First-principles data

VAl5 (P6322) was studied in MACE-MPA-0 (machine-learned potential), where its lowest q = 0 optical phonon frequency ν_opt (minus sign if imaginary) equals 127.3 cm-1.